Computed values

IrCl(CO)3 + N2H4 → Ir(NH2NH)(CO)3 + HCl (gas-phase protonolysis) was studied in collision-limit rate theory on r2SCAN-D4//ωB97X-D3(BJ) (remark: the same calculation in ωB97M-V missed its lab check on rates; no saddle was found, and the real rate may be far lower), where its log10 of an upper bound on the rate constant in cm³ molecule⁻¹ s⁻¹ (100 °C, high-pressure limit) equals -19.8, its log10 of an upper bound on the rate constant in cm³ molecule⁻¹ s⁻¹ (200 °C, high-pressure limit) equals -17.7, its log10 of an upper bound on the rate constant in cm³ molecule⁻¹ s⁻¹ (300 °C, high-pressure limit) equals -16.2 and its log10 of an upper bound on the rate constant in cm³ molecule⁻¹ s⁻¹ (400 °C, high-pressure limit) equals -15.2.

The H_{i}-H_{i} complex in cuprite (Cu2O) (charge 0, C1 symmetry, local vibrational mode: the highest of 6 found about its light atoms, mainly a stretch of O-H) was studied in r2SCAN (remark: the structure may be metastable in r2SCAN; the defect has a further local mode, which wasn't calculated), where its harmonic wavenumber equals 3372 cm-1, its harmonic wavenumber (D in place of H at both of the defect's H) equals 2455 cm-1 and its harmonic wavenumber (¹⁸O in place of ¹⁶O at an O 0.98 Å from the defect's H) equals 3361 cm-1.

A Mg_{Hf} center in monoclinic HfO2 (charge 0, C1 symmetry, atom: the defect's O, with 1 O, 2 Hf and 1 Mg as neighbours) was studied in r2SCAN, where its on-site force constant (stiffest axis, with all other atoms held) equals 23.7 eV/Å², its on-site force constant (middle axis, with all other atoms held) equals 17.5 eV/Å² and its on-site force constant (softest axis, with all other atoms held) equals 5.19 eV/Å².

Within detailed balance with unit sticking on rev-vdW-DF2, SiH3CH3* on Si-terminated Mo3Si(110) (remark: this method missed its lab check on binding energies) is found to have a log10 of the desorption rate constant in s⁻¹ (200 °C) of 2.0, a log10 of the desorption rate constant in s⁻¹ (300 °C) of 4.6 and a log10 of the desorption rate constant in s⁻¹ (400 °C) of 6.3.